DFT results

Task: estimate the r2SCAN meta-GGA result for a substitutional Fe impurity at the Ga site next to a substitutional Mg impurity at the Ga site in GaN (charge 0, Cs symmetry, local vibrational mode: the 2nd highest of 3, in a phonon gap).
Answer: KE(defect Mg)/KE(mode) 0.41, normalised kinetic energy distribution (KED) weight of the Ga atom contributing more to the mode out of 2 nearby 0.09, normalised kinetic energy distribution (KED) weight of the Ga atom contributing less to the mode out of 2 nearby 0.09, KE(N)/KE(mode) for N at 2.02 Å from defect Mg (higher ratio of 2 such atoms) 0.04, kinetic energy distribution (KED) fraction for the more weakly contributing of 2 N atoms located 2.02 Å from the defect Mg 0.04 and polar angle θ of the displacement relative to c (defect Mg) 89 °

Q: What does r2SCAN meta-GGA give for a substitutional Be impurity at the In site next to a substitutional Mg impurity at the In site in InP (charge 0, Cs symmetry, local vibrational mode: the 7th highest of 11 found about its light atoms, in a phonon gap) (remark: the defect has a further local mode, which wasn't calculated; further local modes may be missing)?
A: The KE(defect Be)/KE(mode) is 0.32, the kinetic energy distribution (KED) fraction for one phosphorus atom 2.24 Å from the defect's beryllium is 0.24, the kinetic energy distribution (KED) fraction for one phosphorus atom 2.21 Å from the defect's beryllium is 0.22, the fraction of the mode's kinetic energy on a P atom 2.19 Å from the defect's Be atom (larger fraction of 2 such atoms) is 0.04, the squared amplitude of the normalised mass-weighted eigenvector on a P atom 2.19 Å from the defect Be, smaller of 2 such values is 0.04 and the displacement angle θ relative to ⟨110⟩ (defect Be) is 0 °.